r2SCAN with half a core hole gives an O atom (neighbours Zn at 1.97 Å (which has 4 O), Zn at 1.97 Å (4 O), Zn at 2.05 Å (4 O), In at 2.20 Å (6 O)) in a-InGaZnO$_4$ (cooling rate 270 K/ps) (quenched structure 4, no defects, broadening of 1 eV, energy axis shifted so the ZnO peak matches experiment) (remark: not checked against measurements; a learned potential made the glass) an absolute height of the 1st of 3 peaks in the oxygen K-edge absorption spectrum of 1.16 Mb, an absolute height of the 2nd of 3 peaks in the oxygen K-edge absorption spectrum of 0.50 Mb and a peak absorption cross section σ$_{peak}$ at the oxygen K edge (3rd peak out of 3) of 0.51 Mb.
rev-vdW-DF2 predicts that F adatom on Ir(211) already carrying 11.0 O atoms/nm² (simulation cell of 1.09 nm² in the surface plane) (remark: the search may have missed a lower arrangement of the layer) has a shortest F-Ir distance (adsorbate F, surface Ir) of 2.14 angstrom.
harmonic transition-state theory on r2SCAN+rVV10//rev-vdW-DF2 gives CH$_3$CNCH$_3$* -> CH$_3$NCCH$_2$* + H* on IrSi(011) with Si termination, in the b < a < c setting (remark: the same calculation in rev-vdW-DF2 missed its lab check on barriers) a lg(k$_{fwd}$/s⁻¹) at 200 °C of 2.3, a lg(k$_{fwd}$/s⁻¹) at 300 °C of 4.1, a lg(k$_{fwd}$/s⁻¹) at 400 °C of 5.3 and a log10 of the reverse reaction rate per site in s⁻¹ at unit coverages and 300 °C of 5.0.
HSE06 on r2SCAN+rVV10 geometries predicts that layered hexagonal Ga$_{0.75}$Sc$_{0.25}$N doped with 12.5 cat% Gd, held flat (0 GPa, Ga$_{30}$Sc$_{12}$Gd$_6$N$_{48}$ quasirandom supercell, single configuration) (remark: this method missed its lab check; 4f levels left out) has a theoretical energy gap (counting any defect levels) of 2.5 eV.